DFT results

| crystal | case | method | remark | equilibrium mole fraction at the temperature corresponding to a vapor pressure of 1 mmHg |
|---|---|---|---|---|
| gaseous ZrC10H30N6Si in the saturated vapor over solid Zr2(C6H18N4Si)2(NMe2)4 (C6H18N4Si has SMILES CN(C)[Si]([N-2])(N(C)C)N(C)C) | molecular crystal, space group C2/c, 2 formula units per primitive cell | r2SCAN-D4//rev-vdW-DF2 | the same calculation in rev-vdW-DF2 missed its lab check on differences between like compounds; melting and decomposition are ignored; this method overstates metal-organics' vapor pressures, on average over tenfold | 5.3e-16 |
| gaseous Ta2(OiPr)8(OMe)2 in the saturated vapor over solid Ta2(OiPr)8(OMe)2 | molecular crystal, space group P-1, 1 formula unit per primitive cell | r2SCAN+rVV10//rev-vdW-DF2 | the same calculation in rev-vdW-DF2 missed its lab check on differences between like compounds; melting and decomposition are ignored; a very soft mode may overstate the entropy and pressure | 0.099 |